Calculated properties

[r2SCAN+U] manganese(II) orthophosphate [P21/c]: O a-axis RMS displacement at 298 K = 0.101 Å, RMS atomic displacement (O, b axis, 298 K) = 0.099 Å, 298 K rms displacement ⟨u_c²⟩^(1/2) of oxygen atoms = 0.099 Å
[r2SCAN+SOC] strontium dialuminate [C2/c], CB electrons: Seebeck coefficient S at room temperature and doping concentration 1e+18 cm⁻³ = -386 uV/K, Seebeck coefficient S at room temperature and doping concentration 1e+19 cm⁻³ = -197 uV/K, Seebeck coefficient S at room temperature and doping concentration 1e+20 cm⁻³ = -61 uV/K
[r2SCAN+rVV10] LaCoSi [P4/nmm]: 298 K rms displacement ⟨u_c²⟩^(1/2) of lanthanum atoms = 0.085 Å, rms displacement of La perpendicular to c at 298 K = 0.077 Å, 298 K rms displacement ⟨u_c²⟩^(1/2) of cobalt atoms = 0.093 Å, rms displacement of Co perpendicular to c at 298 K = 0.070 Å, 298 K rms displacement ⟨u_c²⟩^(1/2) of silicon atoms = 0.096 Å, rms displacement of Si perpendicular to c at 298 K = 0.073 Å
[r2SCAN and HSE06] BaO6RuSb [P312] (remark: signs depend on the cell's orientation): piezoelectric strain tensor component d14 = -3.8 pC/N, piezoelectric strain tensor component d22 = -4.3 pC/N
[r²SCAN] Zn2Te3O8 [C2/c]: vibrational free energy F_vib at T = 50 K = 61 meV atom⁻¹, vibrational free energy F_vib at T = 100 K = 58 meV atom⁻¹, vibrational free energy F_vib at T = 200 K = 46 meV atom⁻¹, vibrational free energy F_vib at T = 298 K = 26 meV atom⁻¹, vibrational free energy F_vib at T = 600 K = -72 meV atom⁻¹, vibrational free energy F_vib at T = 1000 K = -258 meV atom⁻¹
[r²SCAN] KIn(TeO3)2 [Pnma], at 300 K: a-axis κ_ph within one 100 nm crystallite = 1.0 W/mK, lattice thermal conductivity along the b axis within a single 100 nm grain = 2.0 W/mK, κ_L ∥ c (within one 100 nm grain) = 0.81 W/mK
[r²SCAN] BaF2O7Si2Y2 [P-1], absolute temperature 600 K: a-axis κ_ph within one 100 nm crystallite = 1.5 W/mK, lattice thermal conductivity along the b axis within a single 100 nm grain = 1.7 W/mK, κ_L ∥ c (within one 100 nm grain) = 1.7 W/mK
[r²SCAN] monoclinic zinc diarsenide, absolute temperature 300 K: percentage ratio of third-order to harmonic forces under classical thermal sampling = 17, four-phonon percentage of the total scattering rate of heat-carrying phonons = 7, percentage contribution of tunneling to thermal conductivity = 2
[r²SCAN] Ag2PdF4 [I4/mmm]: average second-order on-site IFC of Ag atoms = 47 N/m, average second-order on-site IFC of Pd atoms = 385 N/m, average second-order on-site IFC of F atoms = 104 N/m
[r²SCAN] La2Ti2O7 [P21] (remark: signs depend on the cell's orientation): piezoelectric strain tensor component d14 = -4.4 pC/N, piezoelectric strain tensor component d16 = -8.3 pC/N, piezoelectric strain tensor component d21 = 2.8 pC/N, piezoelectric strain tensor component d22 = -21.7 pC/N, piezoelectric strain tensor component d23 = 6.7 pC/N, piezoelectric strain tensor component d25 = -0.9 pC/N
[r²SCAN] Ga2GeO4 [Ama2]: specific heat c_v at 298 K = 0.482 J g⁻¹ K⁻¹
[r²SCAN] BeCdO2 [Pna21], absolute temperature 600 K: median heat-carrier MFP = 22 nm, median group speed of heat-conducting phonon modes = 2.5 km/s, median lifetime of heat-carrying phonons = 8.6 ps
[r²SCAN] Cu2La2O2SSe [P4mm]: static dielectric constant ε_0 = 20.4
[r2SCAN+SOC] selenium(IV) oxide [P212121], p-type conduction (remark: The holes are so heavy that they may hop rather than move in bands, which the calculation assumes): Seebeck coefficient S at room temperature and doping concentration 1e+18 cm⁻³ = 836 uV/K, Seebeck coefficient S at room temperature and doping concentration 1e+19 cm⁻³ = 637 uV/K, Seebeck coefficient S at room temperature and doping concentration 1e+20 cm⁻³ = 439 uV/K, Seebeck coefficient S at room temperature and doping concentration 1e+21 cm⁻³ = 242 uV/K
[r²SCAN] InS4ScZn [Imma]: root-mean-square displacement of Zn along one axis at 298 K = 0.102 Å, root-mean-square displacement of Sc along one axis at 298 K = 0.096 Å, root-mean-square displacement of In along one axis at 298 K = 0.102 Å, root-mean-square displacement of S along one axis at 298 K = 0.091 Å
[r²SCAN] Na3OS3V [Cmc21] (remark: signs depend on the cell's orientation): electronic contribution to the Pockels coefficient r51 = -1.94 pm/V, electronic contribution to the Pockels coefficient r42 = -1.29 pm/V, electronic contribution to the Pockels coefficient r13 = -1.50 pm/V, electronic contribution to the Pockels coefficient r33 = 0.86 pm/V, electronic contribution to the Pockels coefficient r23 = -1.00 pm/V
[PBEsol+SOC] MgCu4Sn [F-43m]: EPC constant λ = 0.14, percentage of the electron-phonon coupling constant λ from the three lowest branches = 34 %, superconducting T_c = 0.00 K, anisotropic T_c = 0.00 K, phonon-enhanced Sommerfeld coefficient = 2.5 mJ/(K² mol of formula units), density of states at the Fermi level for both spins = 0.15 per eV per atom
[r²SCAN] BiO3Y [R3c] (remark: signs depend on the cell's orientation): second-order NLO tensor element d31 = 7.94 pm/V, second-order NLO tensor element d33 = 6.25 pm/V, second-order NLO tensor element d22 = 3.76 pm/V
[r2SCAN+SOC] Bi3O2Se3 [I4/mmm] (remark: The undoped crystal's own electrons and holes change the coefficient by 10 μV/K or more up to 10¹⁹ per cm³ at 300 K, up to 10²⁰ at 600 K and up to 10²⁰ at 900 K, and the second set's often at heavier doping and lower temperature too. Those values, of which some even have their sign reversed, hang on the gap, and on giving electrons and holes the same relaxation time. r2SCAN usually makes a gap too narrow. HSE06 gives these bands a gap of 0.38 eV): 300 K intrinsic carrier concentration = 2.1e+18 cm^-3, 600 K intrinsic carrier concentration = 1.9e+19 cm^-3, 900 K intrinsic carrier concentration = 5.1e+19 cm^-3
[r²SCAN] γ-manganese tetraphosphide: temperature coefficient of the valence band edge at room temperature (fixed lattice) = 0.04 meV/K, shift of the valence band top due to zero-point vibrations in a fixed cell = 20 meV, VB edge energy shift ΔE_v at room temperature excluding lattice expansion = 26 meV
[r2SCAN+rVV10] LuRbS2 [R-3m]: E_above_hull = 0.0 meV atom⁻¹, cohesive energy (E_coh) = 5.02 eV atom⁻¹, density ρ = 5.25 g/cm^3
[r2SCAN+U] strontium cobalt vanadate [I41cd]: maximum phonon frequency = 927 cm^-1, average phonon frequency = 368 cm^-1, Debye characteristic temperature from the first moment of the phonon spectrum = 706 K, maximum phonon gap = 270 cm^-1, zero-point energy correction = 68.4 meV atom⁻¹, specific heat c_v at 298 K = 0.563 J g⁻¹ K⁻¹
[r²SCAN] high-pressure clinoenstatite (MgSiO3) [C2/c]: vibrational free energy F_vib at T = 50 K = 93 meV atom⁻¹, vibrational free energy F_vib at T = 100 K = 93 meV atom⁻¹, vibrational free energy F_vib at T = 200 K = 88 meV atom⁻¹, vibrational free energy F_vib at T = 298 K = 78 meV atom⁻¹, vibrational free energy F_vib at T = 600 K = 16 meV atom⁻¹, vibrational free energy F_vib at T = 1000 K = -118 meV atom⁻¹
[r2SCAN+rVV10] CaBi2Se4 [R-3m], at 600 K: median heat-carrier MFP = 11 nm, median group speed of heat-conducting phonon modes = 1.5 km/s, median lifetime of heat-carrying phonons = 7.5 ps